Computed values

- Sn6InBa [Amm2]: r²SCAN average Bader volume per Ba atom 28.7 Å³, average Bader volume per In atom 27.7 Å³, average Bader volume per Sn atom 31.2 Å³
- In4Ni2Ho5 [Pbam]: r²SCAN average Bader volume per Ho atom 18.0 Å³, average Bader volume per Ni atom 20.6 Å³, average Bader volume per In atom 29.8 Å³